crystal	symmetry	experimental value	theory	result
BiNi8CuSn2	P3m1, #156	-	PET-OMat-S (machine-learned potential)	lowest Γ-point phonon frequency excluding acoustic modes (imaginary reported as negative) 39.39 cm-1
CoB	I41/amd, #141	CoB (orthorhombic, Pnma): density = 7.25 g/cm³	r2SCAN	lattice constant a 2.929 angstrom; c lattice constant 14.25 angstrom; mass per unit volume 7.578 g/cm³; mean nearest-neighbor separation 1.920 angstrom